Crystal  System  Theory  Remark  Result
bare Cu(111)  reaction AlMe2(OiPr) → C5H12AlO* + H* (by C-H scission; AlMe2(OiPr) = isopropoxodimethylaluminium) at a full inhibitor layer of butanethiol (bound by BuSH → C4H9S* + ½ H2; 6.1 per nm²), 1.48 nm² cell  rev-vdW-DF2//r2SCAN+rVV10  not checked against measurements; a surface atom is drawn up, over an unknown barrier; from a constrained structure, not a true saddle  transition-state energy relative to the separated reactants 2.82 eV; transition-state energy relative to the adsorbed state 3.17 eV; ΔE‡ shift of the TS level by the inhibitor (inhibited − uninhibited, best site on each) 3.17 eV
amorphous SiO₂ surface bearing 4.1 OH groups per nm²  reaction O-H* + Hf(NMe2)4 → O-Hf(NMe2)3* + HNMe2 (Hf(NMe2)4 = tetrakis(dimethylamido)hafnium) at a full inhibitor layer of (3-aminopropyl)triethoxysilane (bound by APTES + H* → SiC7H18NO2* + C2H6O; 1.4 per nm²), less one molecule per cell,, simulation cell cross-section 1.45 nm²  ωB97M-V//r2SCAN+rVV10  not checked against measurements; from a constrained structure, not a true saddle; one patch of a glass that a learned potential made; the slab has a lower form  transition-state energy relative to the separated reactants -1.17 eV
amorphous HfO2 with 6.7 OH per nm²  reaction O-H* + HfCp(OMe)3 → O-Hf(C5H5)(OMe)2* + MeOH (HfCp(OMe)3 = (cyclopentadienyl)trimethoxohafnium) at a full inhibitor layer of bis(dimethylamino)dimethylsilane (bound by SiMe2(NMe2)2 + H* → SiC4H12N* + C2H7N; 1.7 per nm²), less one molecule per cell,, 1.19 nm² cell  optB88-vdW//r2SCAN+rVV10  not checked against measurements; one patch of a glass that a learned potential made  transition-state energy relative to the separated reactants -1.56 eV; transition-state energy relative to the adsorbed state 0.43 eV; ΔE‡ shift of the TS level by the inhibitor (inhibited − uninhibited, best site on each) 0.30 eV; reaction energy with the products still adsorbed, referenced to the separated reactants -1.60 eV; reaction energy from the separated reactants to the separated products -1.46 eV
a-Si₃N₄ surface bearing 4.3 NH₂ groups and 4.3 NH groups per nm²  reaction [C2H3O2]* + Hf(OtBu)4 → OtBu* + [C2H3O2]Hf(OtBu)3 (Hf(OtBu)4 = tetrakis(tert-butoxo)hafnium) at a full inhibitor layer of acetic acid (bound by AcOH + NH2* → C2H3O2* + NH3; 4.3 per nm²), simulation cell cross-section 1.16 nm²  HSE06-D3(BJ)//r2SCAN+rVV10  not checked against measurements; a higher saddle may lie on the way; from a constrained structure, not a true saddle; its edge-sharing tetrahedra may be unusually reactive; one patch of a glass that a learned potential made; the slab has a lower form  transition-state energy relative to the separated reactants 2.08 eV
bare Ru(0001) surface  reaction HfCp(OMe)3 → C8H13HfO3* + H* (by C-H scission; HfCp(OMe)3 = (cyclopentadienyl)trimethoxohafnium) at a full inhibitor layer of acetic acid (bound by AcOH → C2H3O2* + ½ H2; 7.6 per nm²), less one molecule per cell,, simulation cell cross-section 1.57 nm²  optB88-vdW//r2SCAN+rVV10  not checked against measurements  transition-state energy relative to the separated reactants 0.82 eV; transition-state energy relative to the adsorbed state 1.79 eV; ΔE‡ shift of the TS level by the inhibitor (inhibited − uninhibited, best site on each) 2.64 eV; reaction energy with the products still adsorbed, referenced to the separated reactants 0.63 eV
bare Mo(110) surface  reaction Mo(MeCp)(CO)2(NO) → O* + C8H7MoNO2* (Mo(MeCp)(CO)2(NO) = dicarbonyl(methylcyclopentadienyl)(nitrosyl)molybdenum) at a full inhibitor layer of bis(dimethylamino)dimethylsilane (bound by SiMe2(NMe2)2 → SiC6H17N2* + ½ H2; 2.0 per nm²), simulation cell cross-section 1.54 nm²  r2SCAN+rVV10  not checked against measurements; from a constrained structure, not a true saddle; the inhibitors move aside, over an unknown barrier; the top may be a constrained point on the way into the layer  transition-state energy relative to the separated reactants -0.28 eV; ΔE‡ shift of the TS level by the inhibitor (inhibited − uninhibited, best site on each) 6.50 eV
amorphous Al₂O₃ surface bearing 7.2 OH groups per nm²  reaction AlMe3 → AlMe2* + Me* (AlMe3 = trimethylaluminium) at a full inhibitor layer of aniline (bound by aniline + OH* → C6H6N* + H2O; 4.5 per nm²), simulation cell cross-section 1.11 nm²  ωB97M-V//r2SCAN+rVV10  not checked against measurements; from a constrained structure, not a true saddle; one patch of a glass that a learned potential made; the slab has a lower form  transition-state energy relative to the separated reactants 1.22 eV; transition-state energy relative to the adsorbed state 1.74 eV; ΔE‡ shift of the TS level by the inhibitor (inhibited − uninhibited, best site on each) 2.50 eV
amorphous-phase Zn₂SiO₄  reaction Si-O + H2O → Si-OH + H-O of one molecule with one Si-O bond, typical-bond average, N = 3  r2SCAN on r2SCAN+rVV10 geometries  barely checked against measurements; a learned potential made the glass; probably about 0.2 eV too low, to judge by coupled cluster on molecules; the search is unsure in glasses with a metal; at some sites the attacked bond doesn't fully break; at some sites it includes a lasting rearrangement of the glass  barrier height ΔE‡ relative to the infinitely separated molecule and glass 1.47 eV